First-principles data

When RhPtPb4 (I422) is calculated with PET-OMat-S (machine-learned potential), the modulus of rigidity (Hill average) is 18.35 GPa, the modulus of elasticity (Hill average) is 50.91 GPa, the elastic stiffness c11 is 103.4 GPa, the elastic stiffness c12 is 69.76 GPa, the elastic stiffness c13 is 55.41 GPa and the elastic stiffness c33 is 110.1 GPa.

We ran PBE on the (110) zinc-blende cadmium telluride surface (F-43m) (11.5 Å thick film) and found that its computed band-gap energy is 1.4 eV. As measured, bulk CdTe (F-43m) has a band gap of 1.45 eV (298 K).

We ran PBEsol on the (110) antifluorite potassium hexachloroplatinate surface (Fm-3m) (10.3 Å thick film) and found that its surface formation energy is 0.1 J/m2.

When Se (C2) is calculated with HSE06@PBE, the computed band-gap energy is 1.0 eV. Measurements on Se (gray, helical chains, P3121) find a band gap of 1.84 eV.

We ran PBEsol on Fe2RuPb (Fm-3m) and found that its electronic density of states near the Fermi level (within about 0.2 eV) is 1.146 states/eV per atom, its average Fermi velocity is 2.933 10⁵ m/s, its spin polarization P close to the Fermi level is -51.49 % and its largest on-site spin moment is 2.366 μB.

We ran PBE on Mg4Zn3O7 (R3m) and found that its heat of formation is -2.1 eV per atom.

We ran r2SCAN+D3(BJ) on the (11-20) 2H delafossite copper indium oxide surface (6.6 Å thick film) (remark: doubtful: it includes the strain energy of another functional's geometry) and found that its surface formation energy is 1.2 J/m2.

When CoCuAl2 (P4/mmm) is calculated with MACE-MPA-0 (machine-learned potential), the mean atomic volume is 12 Å³ per atom.